Simulation summary

Formula	Symmetry	Case	Method	Remark	γ_surf [J/m^2]
Sc2AsTe	P63/mmc	(11-20) surface, 5.9 Å film	HSE06	doubtful: it includes the strain energy of another functional's geometry	1.12
Bi5Y6Te	No. 12	(010) slab, 19.8 Å thick layer	r2SCAN	-	1.07
ScMoO2	R-3m	(10-10) surface, 4.4 Å film	PBEsol	-	1.18
La2NiSb	Pnma	(010) surface, 9.0 Å film	SevenNet-0 (machine-learned potential)	-	0.72
SnK2Br4	No. 12	(001) slab, 15.7 Å thick layer	HSE06	-	0.11
Zn3Cu2Sc2	No. 12	(100) slab, 8.3 Å thick layer	PET-OMat-S (machine-learned potential)	-	1.25
La2NiPtO6	P21/c	(010) surface, 5.7 Å film	r2SCAN+rVV10	doubtful: it includes the strain energy of another functional's geometry	1.59
AlCu	P21/m	(010) surface, 11.9 Å film	r2SCAN	-	1.46
Zn4TiZr5	No. 123	(110) slab, 4.6 Å thick layer	HSE12	doubtful: it includes the strain energy of another functional's geometry	1.81
CaCs2I4	No. 139	(100) slab, 15.1 Å thick layer	optPBE-vdW	doubtful: it includes the strain energy of another functional's geometry	0.19
Co3U2Si	No. 194	(10-10) slab, 8.7 Å thick layer	rVV10	doubtful: it includes the strain energy of another functional's geometry	2.34
ZnCd2MgS4	No. 160	(11-20) slab, 6.0 Å thick layer	WC	doubtful: it includes the strain energy of another functional's geometry	0.55
Ti4InSbN2	P-6m2	(11-20) surface, 7.9 Å film	SCAN+rVV10	doubtful: it includes the strain energy of another functional's geometry	1.76
La3PSe2	No. 71	(001) slab, 6.4 Å thick layer	r2SCAN+SOC	-	0.81
In3CuCa3Si2	No. 189	(10-10) slab, 6.2 Å thick layer	HSE03	doubtful: it includes the strain energy of another functional's geometry	0.98
AgMgRbTe2	No. 119	(100) slab, 9.0 Å thick layer	HSE06	doubtful: the cells may differ in a second way, such as a distortion that only some of them made, so their differences needn't come from the stated change	0.31